L10 FeNi (space group P4/mmm) by r2SCAN (remark: doubtful: it includes the strain energy of another functional's geometry) => energy relative to the CsCl-type phase -138.9 meV per atom